Q: What does PBEsol give for In4CuO7 [C2/m]?
A: The DOS near E_F (about ±0.4 eV) is 0.093 states/eV per atom.

Task: estimate the PBEsol result for HfMn2Ag3 intermetallic [P4/mmm].
Answer: DOS near E_F (about ±0.4 eV) 0.764 states/eV per atom, maximum phonon frequency at Γ (simulation cell) 210.4 cm⁻¹ and largest local magnetic moment (spin contribution) 3.876 μB

Task: estimate the PBEsol result for HfZrV4Mo2C6 [Pm].
Answer: DOS near E_F (about ±0.4 eV) 0.617 states/eV per atom

Task: estimate the PBEsol result for Ag4In3SbO4S4 [I4mm].
Answer: DOS near E_F (about ±0.4 eV) 0.275 states/eV per atom

Q: What does r2SCAN+D3(BJ)-ATM give for YRu3AlSn intermetallic [P63/mmc] (ε_biax = +1.2% in the (0001) plane)?
A: The DOS near E_F (about ±0.4 eV) is 1.021 states/eV per atom, the strain-induced change in total energy is 4.184 meV/atom and the mean in-plane normal stress in the tension-positive convention is 3.047 GPa.

Task: estimate the HISS result for Co3Pt4Cu5 intermetallic [P3m1].
Answer: DOS near E_F (about ±0.4 eV) 0.348 states/eV per atom, spin polarisation near the Fermi level -9.92 % and largest local magnetic moment (spin contribution) 1.833 μB

Q: What does r2SCAN give for Cu2GaBSe4 [Ama2] (at the lattice parameters of Cu2InBSe4)?
A: The DOS near E_F (about ±0.4 eV) is 0.101 states/eV per atom.

Q: What does PBEsol give for ScAu2O4 (scandium gold oxide) [I41/a] (at the lattice parameters of ScCu2O4)?
A: The DOS near E_F (about ±0.4 eV) is 0.450 states/eV per atom.

Q: What does PBEsol give for ZnCuAl4O8 (zinc copper aluminum oxide) [F-43m] (at 4 gigapascals)?
A: The DOS near E_F (about ±0.4 eV) is 0.243 states/eV per atom, the spin polarisation near the Fermi level is -78.03 % and the largest local magnetic moment (spin contribution) is 0.606 μB.

Q: What does r2SCAN give for Ti2Ta2Ru2Co3Ni3 [P1]?
A: The DOS near E_F (about ±0.4 eV) is 1.077 states/eV per atom.

Task: estimate the rev-vdW-DF2 result for ZnWSe4 (zinc tungsten selenide) [C2/c].
Answer: DOS near E_F (about ±0.4 eV) 0.274 states/eV per atom

Q: What does r2SCAN give for Sr3Ag2Zn2P4 (strontium silver zinc phosphide) [P-3m1]?
A: The DOS near E_F (about ±0.4 eV) is 0.064 states/eV per atom.

Task: estimate the rev-vdW-DF2 result for As2WTe3 [P-3m1].
Answer: DOS near E_F (about ±0.4 eV) 0.534 states/eV per atom

Q: What does r2SCAN give for HfZr2Zn3 intermetallic [I4/mmm] (ordered, space group I4/mmm, 56% unlike pairs)?
A: The DOS near E_F (about ±0.4 eV) is 0.409 states/eV per atom and the energy relative to the P4/mmm ordering is 0.643 meV/atom.

Q: What does r2SCAN give for MnFe2SiGe [P2/m]?
A: The DOS near E_F (about ±0.4 eV) is 0.588 states/eV per atom, the spin polarisation near the Fermi level is -30.78 % and the largest local magnetic moment (spin contribution) is 3.437 μB.

Q: What does LDA give for Au2CuAlTe4 (gold copper aluminum telluride) [Aem2] (at 0.5 gigapascals)?
A: The DOS near E_F (about ±0.4 eV) is 0.523 states/eV per atom.

Q: What does HSE06 give for Ba3Nb2TiO9 (barium niobium titanium oxide) [P-3m1] (at 10 gigapascals)?
A: The DOS near E_F (about ±0.4 eV) is 0.193 states/eV per atom.

Task: estimate the r2SCAN+rVV10 result for YbFe2Ge2 (ytterbium iron germanide) [I4/mmm] (spin polarisation off).
Answer: DOS near E_F (about ±0.4 eV) 2.859 states/eV per atom and relative energy vs. the run started from ferromagnetic order 506.5 meV per Fe atom

Q: What does PBEsol give for Ag2O [Pnma]?
A: The DOS near E_F (about ±0.4 eV) is 0.252 states/eV per atom.

Task: estimate the AM05 result for CoPd2 intermetallic [C2/m] (magnetic moments reversed on every other (010) plane).
Answer: DOS near E_F (about ±0.4 eV) 1.480 states/eV per atom and largest local magnetic moment (spin contribution) 2.022 μB

Q: What does r2SCAN give for TaTiSi4 [P2/c] (+1.5% biaxial strain in the (100) plane)?
A: The DOS near E_F (about ±0.4 eV) is 0.285 states/eV per atom, the strain-induced change in total energy is 7.207 meV/atom and the mean in-plane normal stress in the tension-positive convention is 5.232 GPa.

Q: What does r2SCAN give for TaNi7 intermetallic [C2/m] (magnetic moments reversed on every other (010) plane)?
A: The DOS near E_F (about ±0.4 eV) is 1.270 states/eV per atom, the largest local magnetic moment (spin contribution) is 0.470 μB and the relative energy E_rel (FM-initialized state taken as zero) is 11.12 meV per Ni atom.

Q: What does OFR2 give for Ca3Zn2Ga [P-3m1]?
A: The DOS near E_F (about ±0.4 eV) is 0.563 states/eV per atom.

Task: estimate the r2SCAN result for NpSi2 [C2/c] (+4.5% biaxial strain in the (001) plane).
Answer: DOS near E_F (about ±0.4 eV) 0.857 states/eV per atom and largest local magnetic moment (spin contribution) 3.797 μB

Q: What does r2SCAN give for Ba2Ru2O7 (barium ruthenium oxide) [Fd-3m]?
A: The DOS near E_F (about ±0.4 eV) is 0.850 states/eV per atom.

Q: What does PBEsol give for Ce2PdPt5Al4 intermetallic [Cmmm] (remark: doubtful)?
A: The DOS near E_F (about ±0.4 eV) is 1.817 states/eV per atom.

Q: What does LAK give for TiMoGe (titanium molybdenum germanide) [Pnma] (at 5 gigapascals)?
A: The DOS near E_F (about ±0.4 eV) is 0.457 states/eV per atom.

Q: What does HSE06 give for Gd3AlO [P-4m2]?
A: The DOS near E_F (about ±0.4 eV) is 0.437 states/eV per atom and the largest local magnetic moment (spin contribution) is 7.113 μB.

Q: What does r2SCAN give for YNi4B [P6/mmm]?
A: The DOS near E_F (about ±0.4 eV) is 0.558 states/eV per atom.

Task: estimate the r2SCAN result for In7Pb5 intermetallic [Pmm2] (ε_biax = +1.5% in the (001) plane).
Answer: DOS near E_F (about ±0.4 eV) 0.462 states/eV per atom and mean in-plane normal stress in the tension-positive convention 0.596 GPa

Q: What does r2SCAN-L give for WCr10 [C2/m] (+1% biaxial strain in the (010) plane)?
A: The DOS near E_F (about ±0.4 eV) is 0.774 states/eV per atom.

Q: What does mBEEF give for MnPtS2 (manganese platinum sulfide) [R-3m] (magnetic moments reversed on every other (11-20) plane)?
A: The DOS near E_F (about ±0.4 eV) is 0.621 states/eV per atom and the largest local magnetic moment (spin contribution) is 2.258 μB.